TiN(111), with a full layer of O in the places of the next N, and H on one O in three, carrying the product of O-H* + MoOF4 → O-MoOF3* + HF, reaction MoOF3* + H2 → MoHF3(OH)*, 0.93 nm² cell by rev-vdW-DF2//r²SCAN+rVV10 (remark: not checked against measurements) -> activation barrier (from the adsorbed state) 1.70 eV, transition-state energy (relative to the separated reactants) 1.59 eV, reaction energy (from the separated reactants to the adsorbed products, with the surface annealed) 0.88 eV